Compound & Space group & Case & Method & Remark & Substitution energy E$_{sub}$ [eV] \\
\hline
orthorhombic MoPtNi$_{2}$ & No. 62 & point defect Al$_\text{Pt}$, 1 out of 8 & PET-OMat-S (machine-learned potential) & - & 0.20 \\
InGa5Sb6 & P2 & Sn substituting for Sb (next to 3 Ga and 1 In), 1 in 12 & AM05 & doubtful: it includes the strain energy of another functional's geometry & 0.55 \\
monoclinic Sc$_{3}$As$_{2}$Se & No. 12 & point defect Ge$_\text{As}$, 1 out of 10 & DFT (PBEsol) & - & 1.13 \\
Mo3VTe8 & P-6m2 & Sb substituting for Te (site 3 of 4), 1 in 24 & hybrid DFT (HSE06) & doubtful: it includes the strain energy of another functional's geometry & 1.28 \\